Computed values

transition-state theory on r2SCAN+rVV10 predicts that one Kr atom in Si₂N₂O glass (bottleneck of one supercell, Si6N5O1 ring, centered 1.81 Å from the nearest atom of the pristine host, shortest guest–host distance 2.46 Å for Kr···N) (remark: not checked against measurements; a learned potential made the glass; uncertain by an order of magnitude or more; a real film may be far more permeable) has a log_10 of the 25 °C dilute-gas permeability through that cell, expressed in mol s⁻¹ m⁻¹ Pa⁻¹ of -115.7, a log_10 of the 200 °C dilute-gas permeability through that cell, expressed in mol s⁻¹ m⁻¹ Pa⁻¹ of -78.4, a log_10 of the 400 °C dilute-gas permeability through that cell, expressed in mol s⁻¹ m⁻¹ Pa⁻¹ of -59.5 and a log_10 of the 900 °C dilute-gas permeability through that cell, expressed in mol s⁻¹ m⁻¹ Pa⁻¹ of -40.4.

transition-state theory on r2SCAN on r2SCAN+rVV10 geometries predicts that one CO2 molecule in amorphous SiOCN with 11% H (modelled as Si40O40N18C10H14) (remark: not checked against measurements; the glass is a bond-switching model; may hold only below about 10^3 Pa; for the intact gas, which may also react with the glass; uncertain by an order of magnitude or more; a real film may be far more permeable) has a dilute-gas permeability at 25 °C (log10 of the value in mol/(m s Pa), median of 5 cells) of -33.0.

transition-state theory on r2SCAN+rVV10 predicts that one H2 molecule in HfO₂ glass (in the ring of 4 Hf and 4 O forming one cell's limiting constriction, whose centre lies 1.28 Å from the nearest atom of the undistorted network, shortest contact 1.48 Å for H···O) (remark: not checked against measurements; a learned potential made the glass; bonds of the glass change; for the intact gas, which may also react with the glass; uncertain by an order of magnitude or more; a real film may be far more permeable) has a log_10 of the 25 °C dilute-gas permeability through that cell, expressed in mol s⁻¹ m⁻¹ Pa⁻¹ of -59.0, a log_10 of the 200 °C dilute-gas permeability through that cell, expressed in mol s⁻¹ m⁻¹ Pa⁻¹ of -42.3 and a log_10 of the 400 °C dilute-gas permeability through that cell, expressed in mol s⁻¹ m⁻¹ Pa⁻¹ of -33.9.

transition-state theory on rev-vdW-DF2 on r2SCAN+rVV10 geometries predicts that one Xe atom in phosphosilicate glass (PSG) with P:Si = 1:8 (Si₃₂P₄O₇₄ model) (remark: not checked against measurements; the glass is a bond-switching model; uncertain by an order of magnitude or more; a real film may be far more permeable; in some cells the gas only turns or shifts at the saddle, or counted from a lower form of the glass) has a dilute-gas permeability at 25 °C (log10 of the value in mol/(m s Pa), median of 5 cells) of -54.6, a dilute-gas permeability at 200 °C (log10 of the value in mol/(m s Pa), median of 5 cells) of -39.8, a dilute-gas permeability at 400 °C (log10 of the value in mol/(m s Pa), median of 5 cells) of -32.3 and a dilute-gas permeability at 900 °C (log10 of the value in mol/(m s Pa), median of 5 cells) of -24.7.

transition-state theory on r2SCAN+rVV10 predicts that one CO2 molecule in a-SiC:H with 42 at.% H (modeled as Si₄₀C₄₄H₆₀) (at the bottleneck of one simulation cell, centered 1.48 Å from the nearest atom of the unperturbed glass, shortest guest–host contact C···H 2.00 Å) (remark: not checked against measurements; the glass is a bond-switching model; for the intact gas, which may also react with the glass; uncertain by an order of magnitude or more; a real film may be far more permeable) has a log_10 of the 25 °C dilute-gas permeability through that cell, expressed in mol s⁻¹ m⁻¹ Pa⁻¹ of -30.7, a log_10 of the 200 °C dilute-gas permeability through that cell, expressed in mol s⁻¹ m⁻¹ Pa⁻¹ of -25.2 and a log_10 of the 400 °C dilute-gas permeability through that cell, expressed in mol s⁻¹ m⁻¹ Pa⁻¹ of -22.4.

transition-state theory on r2SCAN+rVV10 gives one Ar atom in hydrogenated amorphous silicon carbonitride (SiCN:H) with 21% H (modelled as Si46N32C26H28) (at one cell's bottleneck, in a ring of 11 Si, 5 C and 6 N atoms, centred 1.69 Å from the nearest atom of the undisturbed glass, closest contact Ar to H 2.24 Å) (remark: not checked against measurements; the glass is a bond-switching model; uncertain by an order of magnitude or more; a real film may be far more permeable) a log_10 of the 25 °C dilute-gas permeability through that cell, expressed in mol s⁻¹ m⁻¹ Pa⁻¹ of -28.0, a log_10 of the 200 °C dilute-gas permeability through that cell, expressed in mol s⁻¹ m⁻¹ Pa⁻¹ of -22.7 and a log_10 of the 400 °C dilute-gas permeability through that cell, expressed in mol s⁻¹ m⁻¹ Pa⁻¹ of -20.0.

transition-state theory on r2SCAN+rVV10 gives one HF molecule in amorphous organosilicate dielectric (SiCOH) averaging 0.67 methyl groups per silicon atom (simulated as Si₂₇C₁₈O₄₅H₅₄) (at the bottleneck of one simulation cell, centered 1.94 Å from the nearest atom of the unperturbed glass, shortest guest–host contact H···O 2.08 Å) (remark: not checked against measurements; the glass is a bond-switching model; may hold only below about 10^3 Pa; one of the path's saddles is unconfirmed, so the barrier may be too low; a lower path may be missing; uncertain by an order of magnitude or more; a real film may be far more permeable) a log_10 of the 25 °C dilute-gas permeability through that cell, expressed in mol s⁻¹ m⁻¹ Pa⁻¹ of -11.2.

transition-state theory on rev-vdW-DF2 on r2SCAN+rVV10 geometries predicts that one He atom in Ga₂O₃ glass (remark: not checked against measurements; a learned potential made the glass; uncertain by an order of magnitude or more; a real film may be far more permeable) has a dilute-gas permeability at 25 °C (log10 of the value in mol/(m s Pa), median of 5 cells) of -39.1, a dilute-gas permeability at 200 °C (log10 of the value in mol/(m s Pa), median of 5 cells) of -29.7 and a dilute-gas permeability at 400 °C (log10 of the value in mol/(m s Pa), median of 5 cells) of -24.9.

transition-state theory on r2SCAN on r2SCAN+rVV10 geometries gives one Xe atom in organosilica glass (SiCOH) with Si:CH3 = 3:1 (model composition Si₃₀C₁₀O₅₅H₃₀) (remark: not checked against measurements; the glass is a bond-switching model; uncertain by an order of magnitude or more; a real film may be far more permeable; in some cells the top is approximate, as no saddle converged) a dilute-gas permeability at 25 °C (log10 of the value in mol/(m s Pa), median of 5 cells) of -35.1, a dilute-gas permeability at 200 °C (log10 of the value in mol/(m s Pa), median of 5 cells) of -27.3 and a dilute-gas permeability at 400 °C (log10 of the value in mol/(m s Pa), median of 5 cells) of -23.4.

transition-state theory on r2SCAN+rVV10 predicts that one CO molecule in amorphous Si4O5N2 (remark: not checked against measurements; a learned potential made the glass; for the intact gas, which may also react with the glass; uncertain by an order of magnitude or more; a real film may be far more permeable) has a dilute-gas permeability at 25 °C (log10 of the value in mol/(m s Pa), median of 5 cells) of -42.4, a dilute-gas permeability at 200 °C (log10 of the value in mol/(m s Pa), median of 5 cells) of -32.5, a dilute-gas permeability at 400 °C (log10 of the value in mol/(m s Pa), median of 5 cells) of -27.4 and a dilute-gas permeability at 900 °C (log10 of the value in mol/(m s Pa), median of 5 cells) of -22.1.

transition-state theory on rev-vdW-DF2 on r2SCAN+rVV10 geometries predicts that one Xe atom in SiO₂ glass (remark: not checked against measurements; a learned potential made the glass; uncertain by an order of magnitude or more; a real film may be far more permeable) has a dilute-gas permeability at 25 °C (log10 of the value in mol/(m s Pa), median of 5 cells) of -57.3, a dilute-gas permeability at 200 °C (log10 of the value in mol/(m s Pa), median of 5 cells) of -41.5, a dilute-gas permeability at 400 °C (log10 of the value in mol/(m s Pa), median of 5 cells) of -33.5 and a dilute-gas permeability at 900 °C (log10 of the value in mol/(m s Pa), median of 5 cells) of -25.4.

transition-state theory on r2SCAN+rVV10 predicts that one H2O molecule in Si-rich hydrogenated amorphous silicon nitride (a-SiN:H, 13 at.% H, Si₅₂N₅₆H₁₆ supercell) (remark: not checked against measurements; the glass is a bond-switching model; may hold only below about 10^4 Pa; for the intact gas, which may also react with the glass; may be too low, as a cell with no path isn't counted; uncertain by an order of magnitude or more; a real film may be far more permeable) has a log10 of the permeability in mol/(m s Pa) (dilute gas, 25 °C, median from one cell) of -88.0.